Calculated properties

Crystal & Case & Theory & Remark & Energy required to fully detach neutral GeH without re-optimisation of either fragment [eV] \\
\hline
H-terminated Si0.5Ge0.5(100)-(2×1) (one H per dimer atom) & recoil ejection of GeH from the surface, kick along the outward normal to the group GeH as a whole, which has 1 Ge-Ge and 2 Ge-Si bonds to the surface and whose Ge lies 1.46 Å below the highest atom, 1.22 nm² cell at 0 K & r²SCAN+rVV10 on r²SCAN geometries & not checked against measurements & 6.40 \\